At the DFT (LDA) level, HgCdTe2 [P3m1] shows a minimum optical phonon frequency ω_min at the Γ point (imaginary modes negative) of 22.69 1/cm.
At the optB88-vdW level, WMoTe4 [P-6m2] shows a minimum optical phonon frequency ω_min at the Γ point (imaginary modes negative) of 21.40 1/cm.
When unstrained NaBr (NaCl structure, Fm-3m) is measured, the electronic permittivity is 2.62 (square of refractive index). When unstrained NaBr (NaCl type, Fm-3m) is measured, the refractive index is 1.641 (at 589 nm, 291 K). According to PBEsol+D3(BJ), rock salt sodium bromide (uniaxial strain ∥ [001]: +3%) has a minimum optical phonon frequency ω_min at the Γ point (imaginary modes negative) of 121.2 1/cm, a mean high-frequency relative permittivity of 2.982, a directionally averaged long-wavelength refractive index of 1.727 and a refractive index difference ne − no of 0.003.
According to rigid-ion Morse (force field), LiNbO3-type manganese metastannate has a minimum optical phonon frequency ω_min at the Γ point (imaginary modes negative) of 132.4 1/cm.